DFT results

| Crystal | Symmetry | Functional | Remark | net spin moment [μB/atom] |
|---|---|---|---|---|
| Nb5Co4Ge | Cm | r2SCAN meta-GGA | the magnetic order is undecided | 0.33 |
| tetragonal Sr3CoTaO7 | I4mm | r2SCAN+U | the magnetic order is undecided | 0.00 |
| cubic disilver oxide | Pn-3m | r2SCAN+rVV10 | - | 0.00 |
| monoclinic MgCoTe3 | C2/m | r2SCAN+rVV10 | - | 0.00 |